| Compound | Symmetry | System | Theory | Remark | Result |
|---|---|---|---|---|---|
| a-Al<sub>2</sub>O<sub>3</sub> with an OH site density of 7.2 sites/nm² | - | reaction O-[C4H12NSi]* + Mo(NtBu)2(NMe2)2 → O-Mo(NtBu)2(NMe2)* + [C4H12NSi]NMe2 (Mo(NtBu)2(NMe2)2 = bis(tert-butylimido)bis(dimethylamido)molybdenum) at a full inhibitor layer of bis(dimethylamino)dimethylsilane (bound by SiMe2(NMe2)2 + H* → SiC4H12N* + C2H7N; 1.8 per nm²), less one molecule per cell,, 1.11 nm² cell | r2SCAN+rVV10 | not checked against measurements; an unconfirmed saddle; crowded by its periodic images; one patch of a glass that a learned potential made; other bonds change too; the slab has a lower form | E<sub>a</sub> from the adsorbed state 1.60 eV |
| underdense amorphous InGaZnO<sub>4</sub> of density 5.53 g/cm³ | - | In atom (bonded to 5 O; 3.30 Å from the defect) at an O vacancy (charge +2; the missing O was bonded to 2 In and 1 Ga; nearest metals In at 2.2 Å, Ga at 2.3 Å, In at 2.4 Å, In at 3.3 Å and Ga at 3.6 Å) | r2SCAN meta-GGA | such values missed their lab check, which had only other elements; a learned potential made the glass | ¹¹⁵In nuclear quadrupole coupling constant (C_Q) 175 MHz; asymmetry parameter η of the electric field gradient tensor 0.34 |
| clean Mo(110) surface versus an a-TiO<sub>2</sub> surface with 4.1 OH groups per nm² | - | initial uptake of MoCl5 after the inhibitor (dimethylamino)trimethylsilane (100 Pa; a layer with a one-molecule gap in each cell wherever it stays), precursor at 10 Pa | transition-state theory on optB88-vdW//r2SCAN+rVV10 (no better than guessing on published processes) | r2SCAN+rVV10 missed its lab check on sticking probabilities; first steps on ideal surfaces, not a film's selectivity; one patch of a glass that a learned potential made; this approach missed its lab check on selectivity; uptake on Mo(110) may be too high; uptake on TiO2 is rough | log10 uptake rate on Mo(110) minus log10 uptake rate on TiO<sub>2</sub> at 250 °C 0.0; log10 uptake rate on Mo(110) minus log10 uptake rate on TiO<sub>2</sub> at 400 °C 0.3; log10 uptake rate on Mo(110) minus log10 uptake rate on TiO<sub>2</sub> at 550 °C 1.0 |
| a-InGaO (In:Ga = 1:1) | - | O atom (bonded to 1 In and 2 Ga at 1.81 to 2.34 Å), defect-free, quenched sample 4 | r2SCAN meta-GGA | such values missed their lab check; a learned potential made the glass | ¹⁷O quadrupole coupling C_Q (eQV_zz/h) 5.70 MHz; asymmetry parameter η of the electric field gradient tensor 0.22 |
| BCl<sub>3</sub>/Si(100)-(2×1)-F (one F bonded to each dimer atom) | - | coverage 0.85 per nm², reacted: split into BFCl2 (with F from the surface, unbound) and Cl (on Si), 1 B-Cl bond opened | r2SCAN+rVV10 | not checked against measurements; other products may be lower | adsorption energy with surface reaction, referenced to the gas-phase molecule (exothermic negative) -0.74 eV |
| pristine molybdenum (110) substrate | - | O atom (bonded to 3 Mo of the surface) of the adsorbed product of the step OH* → O* + H* (earlier: OH is adsorbed alone), coverage 0.89 per nm² | r2SCAN+rVV10 | the product may have lower forms | distance from O to the nearest surface Mo atom 2.03 angstrom; longest O–Mo bond length to the surface 2.05 angstrom; height h above the top non-H atom of the adsorbate-free slab 1.2 angstrom |
| α-quartz SiO2 | P3221 | Se on O's site, net spin 1 μB at charge -1 and 0 μB at charge -2, in a metastable form at charge -1 | HISS | one charge is never the lowest (negative U); such values missed their lab check | Franck–Condon shift d<sub>FC</sub> in charge state -1, from the geometry of charge state -2 1.04 eV; Huang–Rhys factor in charge state -1, starting from the geometry of charge state -2 37; effective phonon energy at charge -1, -1/-2 configuration coordinate 20 meV; Franck–Condon shift d<sub>FC</sub> in charge state -2, from the geometry of charge state -1 1.10 eV; Huang–Rhys factor in charge state -2, starting from the geometry of charge state -1 39; effective phonon energy at charge -2, -1/-2 configuration coordinate 21 meV |
| SiCl3 adsorbed on Rh(211) | - | - | rev-vdW-DF2 | some starts fell apart, so it may be short-lived | minimum adsorbate–surface Cl–Rh distance 2.52 angstrom; minimum adsorbate–surface Si–Rh distance 2.31 angstrom; d<sub>max</sub>(Cl-Si) within the adsorbate 2.25 angstrom |
| amorphous CaMgSi2O6 | - | reaction Ca-O + H2O → Ca-OH + H-O of one molecule with one Ca-O bond, at one 2.27 Å bond picked as typical, with the attacked Ca bonded to 6 O, and the leaving O to 1 Si and 2 Ca at angles of 117° and 135° to the bond | r2SCAN+rVV10 | a learned potential made the glass | theoretical electronic gap of the cell at k = 0 before the gas molecule enters 4.42 eV; theoretical E<sub>g</sub>(Γ) of the cell in the reactant complex 4.52 eV |
| ruthenium metal (Ru) | P6<sub>3</sub>/mmc, hexagonal | tungsten on a ruthenium site at an I1-type (0001) stacking fault | r2SCAN meta-GGA | not checked against measurements; the reference site may not be converged | segregation energy at the site closest to the fault plane (negative = bound) -0.059 eV |
| clean m-HfO<sub>2</sub>(001) | - | surface O atom (bonded to 4 Hf; 2.6 Å below the surface's top heavy atom; one of 4 alike) | PBEsol ΔSCF on r2SCAN+rVV10 geometries | its lab check passed, but had no case like this; the surface is metastable, as it has a lower form | O 1s binding energy (referenced to the vacuum level, calibrated to one measured line) 536.27 eV; E<sub>B</sub>(O 1s) − E<sub>B</sub>(substrate O 1s) 0.08 eV |
| monoclinic gallium(III) oxide | - | Pt-on-Ga substitution (PtGa), on the Ga site with 6 O neighbours at a mean 2.00 Å, net spin 1 μB at charge 0 and 0 μB at charge -1 | r2SCAN meta-GGA | one charge would lose its carrier to a band; the host also self-traps holes; such energies were too low in their lab check | vertical emission energy for radiative hole capture at charge state -1 1.90 eV |
| asymmetric (3 -2 5)/(-4 1 -5) GB with 96° misorientation in MnP-type NiSi | - | - | DFT (PBEsol) | not checked against measurements; a lower structure may exist | γ<sub>GB</sub> 1.06 J/m^2 |
| bare AlN(10-10) | - | F atom (in F3S; bonded to S; one of 3 alike) of reacted SF6 (split into F3S (on N) and 3 × F (on Al)), coverage 1.08 per nm² | r2SCAN ΔSCF on r2SCAN+rVV10 geometries | not checked against measurements; other products may be lower; less sure, as electrons probably drifted into a level that the hole pulls down | F 1s CLS vs. S-bonded F in gas-phase SF<sub>6</sub> -0.60 eV; screening term in ΔE<sub>B</sub>(F 1s) relative to S-bound F in SF<sub>6</sub>(g) -2.37 eV |
| dissociation step *CCHCH<sub>2</sub>CCCHC → *CHCCCH<sub>2</sub>CHC + *C on the (111) facet of Ir | - | - | rev-vdW-DF2 | this method missed its lab check | E<sub>TS</sub> − E<sub>IS</sub>, with the adsorbed reactant as initial state 1.43 eV |
| an O vacancy in a stack of amorphous Ta2O5 between TiN(001) electrodes with 5.2 more O per nm² | - | 4.4 Å from the electrode's outer plane at interface 1, in the amorphous Ta2O5, at a site bonded to 2 Ta, 8.6×10¹³ per cm² | HSE06 hybrid DFT | one site in one model; includes another atom's leaving its site; includes a wider rearrangement of the stack; not checked against measurements | ΔE<sub>f</sub> at the gate-electrode Fermi level, O<sub>2</sub> molecules as reference 3.93 eV; energy to scavenge this O into the electrode by exchange with an inner N, which moves towards or into the interface (ΔE < 0 favourable) 4.16 eV; E<sub>scav</sub>(O), this site → pre-existing V_N in the electrode (negative = exothermic) -0.34 eV; energy change on moving this site's O atom to the closer interface (negative if energetically favorable) 2.84 eV |
| gaseous RuCl4 | - | name: ruthenium tetrachloride | r2SCAN-D4//ωB97X-D3(BJ) | not checked against measurements | VDE (anion) 4.32 eV |
| CoCp(CO)2 adsorbed on TiN(111), with a full layer of O in the places of the next N | - | coverage 1.08 per nm², intact | r2SCAN+rVV10 | an idealized termination | minimum nonbonded O(ads)···Ti(surf) distance 3.60 angstrom |
| bare W(110) | - | reaction C2H5S* → C2H4 + SH* at a full inhibitor layer of diethyl sulfide (bound by Et2S → C2H5S* + C2H5*; 2.7 per nm²), 1.48 nm² cell | transition-state theory on optB88-vdW//r2SCAN+rVV10 | r2SCAN+rVV10 missed its lab check on layers' densities and losses; a higher saddle may lie on the way; the loss may only thin the layer; with estimated vibrations | log10 of the net turnover frequency in s⁻¹ at 150 °C, neglecting competing reactions -2.8; log10 of the net turnover frequency in s⁻¹ at 250 °C, neglecting competing reactions 0.4; log10 of the net turnover frequency in s⁻¹ at 350 °C, neglecting competing reactions 2.5; log10 of the net turnover frequency in s⁻¹ at 450 °C, neglecting competing reactions 4.0 |
| an extra Li atom in amorphous Na2Si2O5 | - | charge +1, Fermi level at mid-gap, mean over cells' lowest sites | HSE06 on r2SCAN geometries | not checked against measurements; a learned potential made the glass | E<sub>sol</sub> (ref. free Li atom) -4.03 eV |
| hydrogenated a-SiCN containing 39 atom % H (Si<sub>36</sub>N<sub>22</sub>C<sub>28</sub>H<sub>54</sub> supercell) | - | reaction Si-C + H2 → Si-H + H-C of one molecule with one Si-C bond, at one 1.85 Å bond picked as typical, with the attacked Si bonded to 1 H, 1 N and 2 C, and the leaving C to 1 H and 3 Si at angles of 106°, 110° and 116° to the bond | rev-vdW-DF2 on r2SCAN+rVV10 geometries | not checked against measurements; the glass is a bond-switching model | reactant complex energy with respect to the isolated molecule and the empty glass -0.11 eV |
| titanium trialuminide (TiAl<sub>3</sub>) | I4/mmm, tetragonal | Pd-on-Ti substitution (PdTi), rich limits set by the pure elements or spontaneous vacancies, ignoring other compounds | PBEsol on r2SCAN geometries | not checked against measurements | heat of solution of bulk palladium at the Ti-rich limit 0.31 eV; heat of solution of bulk palladium at the Al-rich limit -1.31 eV |
| the aqueous equilibrium [Hg(NH3)5]²⁺ + NH3 ⇌ [Hg(NH3)6]²⁺ | - | - | ωB97M-V/SMD//B3LYP-D4 with no outer waters | this method missed its lab check; the method's mean absolute error on like measurements is 8.1 log units | log₁₀ K<sub>bind</sub> (25 °C) -2.3; standard Gibbs free energy of reaction at 25 °C 13.0 kJ mol⁻¹ |
| one Y atom on free-standing graphene with a divacancy whose 4 rim atoms are alternately substituted by N and O | - | at the transition state for passing through | r2SCAN+rVV10 | - | nearest-neighbor Y–C distance 2.60 angstrom; energy cost of deforming the sheet 2.76 eV |